Calculated properties

Compound, Symmetry, System, Theory, Remark, Result
Ba3SrTi4O12, I4mm, "neutral v_O center, site 8c at 0.25 0.25 0.48, O-rich", DFT-r2SCAN, -, unrelaxed formation energy 6.49 eV; change of net moment 0.0 μB
alpha-BaCu2Se2, -, "neutral v_Se center, site 4c at 0.34 0.25 0.46, Se-rich", DFT-r2SCAN, ends as Cu on Se's site beside a vacancy of Cu, unrelaxed formation energy 4.33 eV; change of net moment 0.0 μB
Y3Ga5O12, Ia-3d, "neutral Y vacancy, Y-rich", DFT-r2SCAN, -, unrelaxed formation energy 16.13 eV; change of net moment 3 μB
HfGeTe, P4/nmm, "neutral Te vacancy, Te-rich", DFT-r2SCAN, -, unrelaxed formation energy 3.54 eV
MnFe4B2P, I4/mcm, "neutral v_Fe center, Fe-rich", DFT-r2SCAN, -, unrelaxed formation energy 1.57 eV; change of net moment -3.4 μB
KAg2SbS4, I-42m, "neutral Sb vacancy, Sb-rich", r²SCAN+rVV10, ends as S on Sb's site beside a vacancy of S, unrelaxed formation energy 6.06 eV; change of net moment 1 μB
Tm3PbC, Pm-3m, "neutral v_Tm center, Tm-rich", DFT-r2SCAN, -, unrelaxed formation energy 2.40 eV
HfSb, P213, "neutral Sb vacancy, Sb-rich", DFT-r2SCAN, -, unrelaxed formation energy 3.18 eV